DFT results

crystal; case; method; remark; result
Al(CH3)3* → Al(CH3)2* + CH3* on CO-precovered (6.6 nm⁻²) Al/Co-terminated CoAl(110); 0.91 nm² surface supercell; RPBE//rev-vdW-DF2; "an adsorbed state may be short-lived; the layer rearranges into a higher form than its reference, and a lower one may exist; no saddle, as the path falls straight to the products; DFT didn't follow the whole path; the reactant is unbound in this method, so this means little"; maximum energy along the proposed reaction path, relative to the adsorbed reactant 0.61 eV
reaction Cu(Me-amd)* → Cu(CH3NC(CH3)NCH2)* + H* on Al-terminated θ-CuAl2(001) precovered with 15.7 Al per nm²; 1.46 nm² cell, Me-amd: N,N'-dimethylacetamidinate; r²SCAN+rVV10//rev-vdW-DF2; "the same calculation in rev-vdW-DF2 missed its lab check on clean surfaces' barriers; the surface itself rearranges; an adsorbed state may be short-lived; no saddle was found on the path"; maximum energy along the proposed reaction path, relative to the adsorbed reactant 1.52 eV
reaction Mo(C6H6)2* → Mo(cyclo[CCHCHCHCHCH])(C6H6)* + H* on Si-terminated tetragonal MoSi2(112); -; optB88-vdW//rev-vdW-DF2; "the same calculation in rev-vdW-DF2 missed its lab check; the barrier may be too low, as DFT didn't follow the whole path; the barrier may be far too high, as the top wasn't joined to the reactant; no saddle, as the path falls straight to the products"; "maximum energy along the proposed reaction path, relative to the adsorbed reactant 0.62 eV; Ea,app along the proposed path (gas-phase reactant as reference) -0.53 eV"